Simulation summary

otherwise clean InAs(001) with the β2(2×4) reconstruction, reaction CH3* → CH3(g) (desorption of a radical) at a surface As atom, a neighbouring As bears nothing, the dimer is a top one, 2.96 nm² cell
functional: rev-vdW-DF2//r²SCAN+rVV10
remark: not checked against measurements
desorption energy, ΔE_des: 1.64 eV